Simulation summary

crystal  symmetry  system  functional  ¹³C isotropic hyperfine parameter a_iso [MHz]  anisotropic ¹³C HFC A_aniso (A∥ = A_iso + 2A_aniso) [MHz]  net unpaired spin inside the atomic Voronoi polyhedron [electrons]
C  Fd-3m  interstitial C, charge +1, spin 1/2, about D2 symmetry, nucleus: C with 4 C at 1.49 to 1.55 Å, 2.23 Å from the atom with the most spin, mean of 4 alike  DD-PBE0 on HSE06 geometries  25.2  4.13  0.031
3C-SiC  F-43m  vacancy of C, 3C polytype, charge +1, spin 1/2, about Cs symmetry, nucleus: C with 4 Si at 1.86 to 1.89 Å, 1.86 Å from the atom with the most spin, mean of 4 alike  DD-PBE0 on HSE06 geometries  16.0  3.09  0.031